Simulation summary

NbTaMo4 (Cmm2) / DFT-PBEsol / density of states within about 0.2 eV of the Fermi level: 0.540 states/eV per atom / shear modulus (Hill average): 103.5 GPa / Young's modulus (Hill average): 273.0 GPa / Poisson's ratio (Hill average): 0.319 / longitudinal speed of sound in a polycrystal: 5.849 km/s / transverse speed of sound in a polycrystal: 3.015 km/s